Computed values

When Ca3AlN (Pm-3m) is calculated with r2SCAN, the ΔHf is -0.59 eV/atom.

When Hf7Mo(P2O7)8 (P1) is calculated with r2SCAN, the ΔHf is -2.80 eV/atom.

When LaRhSb (Pnma) is calculated with r2SCAN, the ΔHf is -1.10 eV/atom.

We ran r2SCAN on Ba3AlO5 (Pnma) and found that its ΔHf is -2.86 eV/atom.

When LaPd3Se4 (Pm-3n) is calculated with r2SCAN, the ΔHf is -0.99 eV/atom.

When CaMg2Si2 (P4/mmm) is calculated with r2SCAN, the ΔHf is -0.32 eV/atom.

We ran r2SCAN on Y2Ni2Ga (Immm) and found that its ΔHf is -0.55 eV/atom.

When Zn4Se3S (P-43m) is calculated with r2SCAN, the ΔHf is -0.88 eV/atom.

When Y8As4S3 (C2/m) is calculated with r²SCAN+rVV10, the ΔHf is -1.91 eV/atom.

When MnAl3 (Cmcm) is calculated with r2SCAN, the ΔHf is -0.12 eV/atom. Measurements on MnAl3 (phase not stated) find a formation enthalpy of -15.3 kcal/mol (298 K).

When CrZr23N12 (Pmm2) is calculated with r2SCAN, the ΔHf is -1.32 eV/atom.

We ran r2SCAN on In3SnO6 (R-3) and found that its ΔHf is -1.70 eV/atom.

When Zr3TeCl7 (P3m1) is calculated with r²SCAN+rVV10, the ΔHf is -1.95 eV/atom.

When Mg2GaPN4 (Pc) is calculated with vdW-DF-cx, the ΔHf is -0.94 eV/atom.

We ran r²SCAN+rVV10 on La5As4Te (Immm) and found that its ΔHf is -1.86 eV/atom.

We ran r2SCAN on Cs4Na3CaAu8 (Pm) and found that its ΔHf is -0.37 eV/atom.

We ran r2SCAN on YNiSi (Pnma) and found that its ΔHf is -0.83 eV/atom.

We ran r²SCAN+rVV10 on Na3OI (P6_3/mmc) and found that its ΔHf is -1.43 eV/atom.

When aluminum orthotantalate (C2/m) is calculated with r2SCAN, the ΔHf is -3.20 eV/atom.

When Sc8RuCu2 (C2/m) is calculated with r2SCAN, the ΔHf is -0.26 eV/atom.

When Ta5GaSn2 (I4/mcm) is calculated with r2SCAN, the ΔHf is -0.14 eV/atom.

When Ag2BeSiS4 (I-42m) is calculated with r2SCAN, the ΔHf is -0.60 eV/atom.

We ran r²SCAN+rVV10 on PrLuSe3 (Cmcm) and found that its ΔHf is -2.18 eV/atom.

When CsSnIO6 (P312) is calculated with r²SCAN+rVV10, the ΔHf is -1.23 eV/atom.